Within r²SCAN+rVV10, initially clean VN(100) with 1.5 nm⁻² of N replaced, each by 3 Cl (surface unit cell of 0.67 nm²) (remark: from a provisional projection; its electronic state is in doubt) is found to have a Cl-V ICOHP (avg.), added Cl attached to 1 V of -4.27 eV and a mean ICOBI per Cl–V bond, added Cl with 1 V neighbors of 0.84.